Calculations on Mg₂B (P3̄m1) with PBEsol yield an atomic volume of 16 Å^3/atom.
Calculations on a thin (001)-oriented layer of La₂Au₄Ag₃ (approximately 7 Å thick, indexed in the ordered unit cell, with Pt on the outermost Au sites) with HSE06 (remark: doubtful) yield a near-Fermi-level density of states (DOS, window half-width ≈ 0.2 eV) of 0.399 states/eV per atom.
Calculations on RbLi₂F₃ (I4/mmm) with MS-B86bl yield a mh* (harmonic average over directions) of 2.331 m0.
Calculations on a (100) film of Fe2Pd3Ni (about 12 Å thick ({112} on the underlying tetragonal axes), with Co for the outermost Fe) with HSE06 yield a theoretical bandgap of 0.0 eV.